Simulation summary

At the r2SCAN level, the (11-20) face of InAlPSb (space group P3m1, trigonal) (4.3 Å thin film) shows an electron affinity of 3.6 eV.
As measured, LiNbO3 (R3c) has an electron affinity of 1.5 eV. According to HSE06@PBE, the (11-20) face of trigonal LiNbO3 (10.3 Å thin film) has an electron affinity of 3.0 eV.
According to r2SCAN, the (11-20) face of PdPtF6 (space group R-3, rhombohedral) (7.9 Å thin film) has an electron affinity of 8.0 eV.
At the PBE0@PBE level, the (001) face of β-TaNO (5.1 Å thin film) shows an electron affinity of 4.1 eV.